Calculated properties

| compound | space group | system | functional | remark | result |
|---|---|---|---|---|---|
| alpha-aluminum oxide | - | substitutional As impurity at the Al site (AsAl), spin-polarized, total moment 0 μB at charge state -2 and 1 μB at charge state -3 | HSE | one charge is never the lowest (negative U); such barriers missed their lab check, and real ones can be far lower | height of the crossing point above the initial-state minimum in the configuration coordinate diagram, electron capture at q = -2 0.34 eV |
| wurtzite GaN | P63mc | F on N's site next to Ge on Ga's site, net spin 0 μB at charge +3 and 1 μB at charge +2 | r²SCAN | one charge is never the lowest (negative U); the pair isn't bound at some charges; one vibration describes it poorly; from an extrapolated curve; such barriers missed their lab check, and real ones can be far lower | height of the crossing point above the initial-state minimum in the configuration coordinate diagram, electron capture at q = +3 0.00 eV; Marcus barrier height for electron trapping at the defect with charge +3 0.00 eV; ΔE$_{b}$ for h⁺ capture (Marcus), initial charge state +2 0.05 eV |
| hexagonal La2O3 | P-3m1 | C on La's site, net spin 3 μB at charge +4 and 2 μB at charge +3, in a metastable form at charge +3 | HISS | it has rearranged away from the named sites; the same atoms are lower as another defect; the spin is unsure; the host also self-traps holes; such barriers missed their lab check, and real ones can be far lower | classical activation energy for hole capture at charge +3, from the CC diagram 0.02 eV; ΔE$_{b}$ for h⁺ capture (Marcus), initial charge state +3 0.02 eV |
| rutile titania | - | substitutional Cr impurity at the Ti site (CrTi), spin-polarized, total moment 1 μB at charge state +1 and 2 μB at charge state 0 | HSE | depends on the cell's size; such barriers missed their lab check, and real ones can be far lower | height of the crossing point above the initial-state minimum in the configuration coordinate diagram, electron capture at q = +1 0.60 eV; Marcus barrier height for electron trapping at the defect with charge +1 0.61 eV |
| monoclinic ZrO2 | P21/c | Cd on Zr's site, net spin 1 μB at charge -1 and 0 μB at charge -2 | HSE | one charge is never the lowest (negative U); the carrier changes its orbital on the way; such barriers missed their lab check, and real ones can be far lower | height of the crossing point above the initial-state minimum in the configuration coordinate diagram, electron capture at q = -1 1.29 eV; Marcus barrier height for electron trapping at the defect with charge -1 2.08 eV |
| gallium(III) arsenide | - | C at an interstitial site (C$_{\mathrm{i}}$), total magnetic moment 1 μB for q = +1 and 2 μB for q = 0, metastable configuration at q = +1 | DD-r2SCAN | the spin is unsure; from an extrapolated curve; such barriers missed their lab check, and real ones can be far lower | classical activation energy for hole capture at charge 0, from the CC diagram 0.01 eV |
| HfZrO4 | Pc | C on O's site, on the O site with 2 Hf + 2 Zr neighbours at a mean 2.19 Å, net spin 1 μB at charge +5 and 0 μB at charge +4 | HISS | it has rearranged away from the named sites; one charge is never the lowest (negative U); an unsure charge correction; a lower structure may be missing; such barriers missed their lab check, and real ones can be far lower | height of the crossing point above the initial-state minimum in the configuration coordinate diagram, electron capture at q = +5 1.28 eV; Marcus barrier height for electron trapping at the defect with charge +5 0.92 eV |
| gallium antimonide | - | missing Ga atom (VGa), spin-polarized, total moment 2 μB at charge state -1 and 1 μB at charge state -2 | HISS | the spin is unsure; from an extrapolated curve; such barriers missed their lab check, and real ones can be far lower | height of the crossing point above the initial-state minimum in the configuration coordinate diagram, electron capture at q = -1 0.46 eV; classical activation energy for hole capture at charge -2, from the CC diagram 0.33 eV |
| silicon | - | Pt-F pair (Pt$_{\mathrm{Si}}$–F$_{\mathrm{i}}$), total magnetic moment 1 μB for q = 0 and 0 μB for q = -1, metastable configuration at q = -1 | r²SCAN | one charge would lose its carrier to a band; such barriers missed their lab check, and real ones can be far lower | height of the crossing point above the initial-state minimum in the configuration coordinate diagram, electron capture at q = 0 0.03 eV; Marcus barrier height for electron trapping at the defect with charge 0 0.03 eV; ΔE$_{b}$ for h⁺ capture (Marcus), initial charge state -1 0.98 eV |
| rutile germania | P4$_{2}$/mnm, tetragonal | missing Ge atom (VGe), spin-polarized, total moment 2 μB at charge state 0 and 1 μB at charge state -1 | r²SCAN | the same atoms are lower as another defect; the spin is unsure; from an extrapolated curve; such barriers missed their lab check, and real ones can be far lower | classical activation energy for hole capture at charge -1, from the CC diagram 0.00 eV |
| rutile stannic oxide | - | substitutional Fe impurity at the Sn site (FeSn), spin-polarized, total moment 4 μB at charge state 0 and 5 μB at charge state -1 | HSE | from an extrapolated curve; such barriers missed their lab check, and real ones can be far lower | classical activation energy for hole capture at charge -1, from the CC diagram 0.00 eV |
| baddeleyite-type hafnia | - | Ba-H pair (Ba$_{\mathrm{Hf}}$–H$_{\mathrm{i}}$), total magnetic moment 1 μB for q = 0 and 0 μB for q = -1, metastable configuration at q = -1 | DD-r2SCAN | one charge is never the lowest (negative U); the host also self-traps holes; from an extrapolated curve; such barriers missed their lab check, and real ones can be far lower | classical activation energy for hole capture at charge -1, from the CC diagram 0.09 eV |
| zinc blende SiGe | F-43m, cubic | P-vacancy pair (PGe–VSi), ordered alloy, total magnetic moment 2 μB for q = -1 and 1 μB for q = -2 | r²SCAN | the spin is unsure; such barriers missed their lab check, and real ones can be far lower | height of the crossing point above the initial-state minimum in the configuration coordinate diagram, electron capture at q = -1 0.00 eV; Marcus barrier height for electron trapping at the defect with charge -1 0.00 eV; ΔE$_{b}$ for h⁺ capture (Marcus), initial charge state -2 0.66 eV |
| cubic boron nitride | - | missing B atom (VB), spin-polarized, total moment 1 μB at charge state -2 and 0 μB at charge state -3 | HISS | such barriers missed their lab check, and real ones can be far lower | height of the crossing point above the initial-state minimum in the configuration coordinate diagram, electron capture at q = -2 1.44 eV; Marcus barrier height for electron trapping at the defect with charge -2 1.61 eV |
| cubic boron arsenide | F-43m, cubic | substitutional Bi impurity at the B site (BiB), spin-polarized, total moment 0 μB at charge state +2 and 1 μB at charge state +1 | HSE | such barriers missed their lab check, and real ones can be far lower | classical activation energy for hole capture at charge +1, from the CC diagram 0.93 eV; ΔE$_{b}$ for h⁺ capture (Marcus), initial charge state +1 0.91 eV |
| zinc(II) oxide | - | In-H pair (In$_{\mathrm{Zn}}$–H$_{\mathrm{i}}$), total magnetic moment 1 μB for q = +1 and 0 μB for q = 0, metastable configuration at q = +1 | r²SCAN | one charge is never the lowest (negative U); the pair isn't bound at some charges; such barriers missed their lab check, and real ones can be far lower | height of the crossing point above the initial-state minimum in the configuration coordinate diagram, electron capture at q = +1 0.00 eV; Marcus barrier height for electron trapping at the defect with charge +1 0.01 eV; classical activation energy for hole capture at charge 0, from the CC diagram 0.01 eV; ΔE$_{b}$ for h⁺ capture (Marcus), initial charge state 0 0.02 eV |